Compound; Symmetry; Case; Functional; Density of states within about 0.4 eV of the Fermi level [states/eV per atom]
Sn3AlLa12; P4/mmm; neutral interstitial Sn (Sn_i), supercell size: 32 atoms; r²SCAN; 1.044